Simulation summary

crystal	case	functional	remark	barrier for the same area of wall without the defect [eV]
substitutional nitrogen at the O site in the 180° polarization domain wall lying on (010) in Pca2_1 HfO2	with the tetragonal pattern kept and the polar layers in register, at +1% biaxial strain across the polar axis, charge -1, defect at (0.25, 0.75, 0.25) of the non-polar parent's cell, 3-fold O site, one defect per 53 Å² of wall, wall moving with oxygen staying in its cation tetrahedron	PBEsol on r2SCAN+rVV10 geometries	not checked against measurements	0.288
substitutional silicon at the Hf site in the 180° polarization domain wall lying on (100) in Pca2_1 HfO2	with the tetragonal pattern reversed and the polar layers in register, charge 0, defect at (0, 0, 0) of the non-polar parent's cell, one defect per 51 Å² of wall, wall moving with oxygen crossing the cation plane	LDA on r2SCAN+rVV10 geometries	not checked against measurements	0.124
iron–oxygen vacancy pair (Fe on the Ti site) located at the 180° (110) domain boundary in tetragonal PbTiO3	with a and b clamped to SrTiO3, charge +1, defect at (0.5, 0.5, 0.5) and (0.5, 0.5, 0) of the non-polar parent's cell, one defect per 91 Å² of wall	LDA on r2SCAN+rVV10 geometries	not checked against measurements; may not be converged with the cell's length	0.373
Si in place of Ga at the 180° domain wall on (11-20) in wurtzite GaN	the armchair inversion boundary, charge +1, one defect per 114 Å² of wall, wall moving held flat	HSE06 on r2SCAN+rVV10 geometries	not checked against measurements	2.262
O vacancy at the 180° domain boundary on the (010) plane in polar Pca2₁ HfO2	with the tetragonal pattern reversed and the polar layers in register, which is locally Pbca, at +1% biaxial strain across the polar axis, charge +2, defect at (0.25, 0.75, 0.25) of the non-polar parent's cell, 3-fold O site, one defect per 53 Å² of wall, wall moving with oxygen crossing the cation plane	PBEsol on r2SCAN+rVV10 geometries	not checked against measurements	0.836